SiC (P6_3mc, No. 186), Fe_Si at the C-core 30° Shockley partial in the basal plane, 4H polytype, Burgers vector 1/3⟨1-100⟩, line along ⟨11-20⟩, glide plane (0001), core structure: glide set, with its core atoms paired along the line, one defect per 12.3 Å of line
functional: dielectric-dependent r2SCAN hybrid on r2SCAN geometries
remark: the same calculation in r2SCAN missed its lab check in Si
Eb to the dislocation (q = -1, Eb > 0 attractive): 0.74 eV